According to DFT-PBEsol, N-substituted O site in an a-SiO₂ stack with Ru(0001) electrodes on both sides and 1.1 more O per square nanometre (site coordinated to 1 Ru and 1 Si, 1.2 Å from the electrode's surface plane at interface 1, 10.5×10¹³ cm⁻²) (remark: one site in one model; the defect moves or rebonds away from this site) has a change in the electrode's Bader electron count caused by the defect of -0.17 and a Bader charge on N of -1.42 e. At the DFT-r2SCAN level, an O atom (bonded to 3 Ga and 1 Zn; 3.26 Å from the defect) at an O vacancy (charge 0; the missing O was bonded to 2 In, 1 Ga and 1 Zn; nearest metals In at 2.0 Å, In at 2.1 Å, Ga at 2.4 Å, Zn at 2.4 Å and In at 3.2 Å) in amorphous form of InGaZnO₄ (remark: not checked against measurements; a learned potential made the glass; with the core hole its sign may differ) shows an initial-state O 1s core-level binding energy shift relative to the O average in the defect-free film of 0.34 eV and an O 1s binding energy shift without final-state effects, relative to the same atom in the absence of the defect of 0.10 eV.